GFN1-xTB (tight binding) gives ordered Sn0.1Si0.9 (I-4m2) (-1% uniaxial strain along [001]) a lowest ω_opt(Γ) (< 0 if imaginary) of 52.67 cm⁻¹.